At the r2SCAN+rVV10 level, the etch step (*O)2(*SiCl)SiCl + HCl(g) → (*O)2SiCl2 + *SiHCl (HCl breaking the Si-Si dimer bond; O inserted in two of its back bonds) on Si(100) 2×1 with both atoms of every dimer bearing one Cl (in-plane supercell area: 1.18 nm2) (remark: this method missed its lab check on barriers) shows an activation energy Ea, referenced to the adsorbed state of 1.75 eV, a transition state energy with respect to the separated reactants of 1.61 eV, an Ea,rev of 2.34 eV and an overall activation barrier (maximum energy increase from any state to a subsequent one) of 1.75 eV. At the r2SCAN+rVV10 level, the reaction O-Sn(NMe2)3* + OH → O-Sn(NMe2)2(NMeCH2)* + H2O (hydrogen abstraction by a radical; following O-H* + Sn(NMe2)4 → O-Sn(NMe2)3* + HNMe2; the grafted Sn is bonded to one O of the surface) on α-cristobalite SiO2(101) with 4.9 single silanols per nm² (1.63 nm² cell) (remark: not checked against measurements; depends on whether the radical takes a hydrogen bond; the surface has already gained unpaired spins) shows an Ea (relative to the adsorbed state) of 0.70 eV and an overall activation energy, largest rise from any state to a later one, with desorption included of 0.97 eV.